Simulation summary

Within r²SCAN with semicore states, an O atom (bonded to 1 In, 1 Ga and 1 Zn at 1.82 to 2.12 Å) in reduced-density amorphous InGaZnO4 (ρ = 5.24 g cm⁻³) (undefected host, quenched structure no. 1) (remark: such values missed their lab check; a learned potential made the glass) is found to have a quadrupole coupling C_Q of ¹⁷O of 5.91 MHz.